Simulation summary

| crystal | system | theory | remark | ¹¹⁵In NMR quadrupolar coupling parameter C_Q [MHz] |
|---|---|---|---|---|
| amorphous InGaZnO4 | In atom (bonded to 6 O; 3.39 Å from the defect) at interstitial H (charge -1; as a hydroxyl; nearest metals Zn at 2.3 Å, Zn at 2.5 Å, Zn at 2.6 Å, In at 2.7 Å and Ga at 3.3 Å) | LAK on r²SCAN geometries | such values missed their lab check, which had only other elements; a learned potential made the glass; it may ionize in a larger cell; metals trap two of the electrons, and in HSE06 such forms are almost never as stable as charge +1 | -104 |